First-principles data

Task: estimate the hybrid DFT (HSE06) result for LaSb3O9 (space group Cmcm).
Answer: HSE06 Fermi surface complexity factor for electrons 1, smallest principal electron effective mass (HSE06) 0.34 m_0, largest principal electron effective mass (HSE06) 0.39 m_0, smallest HSE06-calculated vertical energy difference between the electron band and the next band near the CB edge 1.14 eV, assured n-type complexity factor calculated with the HSE06 hybrid functional 1 and assured electron DOS mass mde calculated with the HSE06 hybrid functional 0.36 m_0

Task: estimate the DFT (r2SCAN) result for Cd2ZnS3 (space group Imm2).
Answer: mass density 4.60 g/cm^3, energy relative to competing phases 12 meV/atom and E_coh per atom 2.92 eV/atom

Q: What does the study of a defect (r2SCAN, against HSE06's band edges) give for S at an interstitial site (S_i) in bixbyite indium(III) oxide?
A: The defect formation enthalpy at mid-gap EF under the growth conditions most favourable to the defect is 1.39 eV and the interstitial formation energy at mid-gap (elemental reference) is 1.25 eV.

Task: estimate the r2SCAN+rVV10 result for the (2-1-12) SrSiTeO6 surface (space group P312) (remark: about 3.2 eV less on a face of like energy).
Answer: semilocal EA 2.98 eV and semilocal IP 7.33 eV

Q: What does HSE06+D3 give for chalcopyrite zinc silicon arsenide (space group I-42d)?
A: The calculated direct band gap is 1.70 eV, the calculated band gap including spin-orbit coupling is 1.63 eV, the mass density is 4.86 g/cm^3 and the energy relative to competing phases is -101 meV/atom.
Measurements on it find a smallest direct gap of 2.13 eV (300 K, A transition, electroreflectance), a band gap of 1.7 eV (chalcopyrite, 298 K) and a density of 4.7 g/cm³ (chalcopyrite).

Q: What does r2SCANh give for Mg28Cd2ZnGeO32 (space group I4/mmm)?
A: The magnetization M is 0.00 μ_B/atom.

Task: estimate the r2SCAN+rVV10 result for Sc5Tl4 (space group P6_3/mcm).
Answer: mass density 8.36 g/cm^3, energy relative to competing phases 2 meV/atom, E_coh per atom 3.78 eV/atom and electronic density of states at the Fermi level N(EF) 0.64 per eV per atom

Task: estimate the DFT (r2SCAN) result for interstitial Cl in Hf3Ir (space group I-42m).
Answer: binding energy of a single interstitial Cl atom 0.12 eV, excess volume of the cell with one added Cl atom over the pristine cell 15.5 Å^3 and net spin moment change of the simulation cell after inserting one chlorine atom -3.43 Bohr magnetons

Q: What does DFT (r2SCAN) give for Ra3Co2O7 (space group P2/c)?
A: The incompressibility is 80 GPa.

Task: estimate the DFT (LDA) result for the (100) Hf5N2 surface (space group C2/c).
Answer: work function 3.40 eV

Task: estimate the DFT (r2SCAN) result for Rb8Ta6O19 (space group R-3).
Answer: mass density 4.86 g/cm^3, energy relative to competing phases 42 meV/atom and E_coh per atom 5.98 eV/atom

Q: What does the study of doping limits (r2SCAN+rVV10, against HSE06's band edges) give for sodium germanate (space group Cmc2_1)?
A: The n-type pinning energy below the CBM is -0.43 eV and the p-type doping limit relative to the valence band maximum is 0.80 eV.

Q: What does DFT (r2SCAN) give for PbTiTeO6 (space group P-31c)?
A: The mass density is 6.27 g/cm^3, the energy relative to competing phases is -23 meV/atom and the E_coh per atom is 4.91 eV/atom.

Task: estimate the r2SCAN+rVV10 result for half-Heusler LiMgBi.
Answer: incompressibility 36 GPa

Q: What does DFT (r2SCAN) give for the (10-11) LuYO3 surface (space group P3m1)?
A: The specific surface energy is 1.33 J m-2.

Q: What does DFT (r2SCAN) give for the (111) NbMoC surface (space group Fdd2)?
A: The specific surface energy is 2.85 J m-2.

Q: What does hybrid DFT (HSE06) give for Pb2UO5 (space group C2/c)?
A: The calculated direct band gap is 3.10 eV and the calculated band gap including spin-orbit coupling is 2.85 eV.

Q: What does a learned potential, on slabs that it relaxed and DFT didn't give for Li4CoH5 (space group I4/m) (face: (0 0 1))?
A: The ⟨γ⟩_Wulff (MLIP-relaxed slabs, not DFT-relaxed) is 0.57 J m-2, the area fraction of the dominant facet family in the Wulff shape (MLIP-relaxed slabs, no DFT relaxation) is 49 %, the equilibrium crystal shape (ECS) flatness (slabs relaxed by ML potential, not DFT) is 1, the elongation of the Wulff construction from slabs optimized with a machine learning interatomic potential but not with DFT is 1.02, the Wulff shape sphericity (MLIP-relaxed slabs, no DFT relaxation) is 0.88 and the Wulff area fraction of {001} from slabs relaxed with a machine-learned potential and not with DFT is 17 %.

Q: What does r2SCAN+rVV10 give for the (001) Sn3SbSe6 surface (space group P2_1/m)?
A: The specific surface energy is 0.24 J m-2.

Q: What does RPA, on RPBE's structures give for the (001) SrYPd2 surface (space group Amm2) (sites: 2)?
A: The ΔE_H* (RPA) is -0.25 eV, the CO adsorption energy E_ads calculated within the random-phase approximation (RPA) is -0.88 eV and the RPA adsorption energy of H relative to that of CO is 0.63 eV.

Q: What does DFT (r2SCAN) give for LiNi6Si4 (space group P-6m2)?
A: The formation energy from the elements is -0.49 eV/atom.

Task: estimate the r2SCAN+rVV10 result for InGe2SbTe5 (space group P3m1).
Answer: calculated energy gap 0.00 eV

Q: What does DFT (LDA) give for Pd15VSe32 (space group P-1) (compare: elements)?
A: The calculated Eg (LDA) is 0.00 eV.

Task: estimate the the study of a defect in DD-RSH-CAM (with r2SCAN's lattice and size correction) result for a Nb-for-Hf substitution (Nb_Hf) in scheelite hafnium germanate.
Answer: donor level below the CBM (DD-RSH-CAM) 3.73 eV, DD-RSH-CAM acceptor transition level of the defect relative to the valence band maximum 5.56 eV and DD-RSH-CAM energy separation between the deepest defect level and the nearer of the VBM and CBM 3.73 eV

Task: estimate the DFT (r2SCAN) result for the (021) La2Pd4Ga3 surface (space group Cmce).
Answer: specific surface energy 1.08 J m-2

Task: estimate the DFT (r2SCAN) result for Ti3Mn (space group Immm).
Answer: formation energy E_f of the most favorable swap defect between two different elements 0.88 eV

Q: What does DFT (r2SCAN) give for the (210) surface of double perovskite Ba2YSbO6 (space group Fm-3m)?
A: The specific surface energy is 1.37 J m-2.

Q: What does DFT (r2SCAN) give for Cu2ScTe3 (space group C2/m)?
A: The magnetization M is 0.00 μ_B/atom.

Q: What does r2SCAN+rVV10 give for the (101) Zn2Si2SbAs3 surface (space group C2)?
A: The specific surface energy is 0.88 J m-2.

Task: estimate the DFT (r2SCAN) result for Na2UTiO6 (space group R3).
Answer: mean atomic volume 13.4 Å³ per atom

Task: estimate the DFT (r2SCAN) result for the (312) MnCo2Ga4 surface (space group P4/mmm).
Answer: specific surface energy 1.56 J m-2

Q: What does DFT (r2SCAN) give for the (023) Er4AlS2 surface (space group Cmcm)?
A: The specific surface energy is 1.07 J m-2.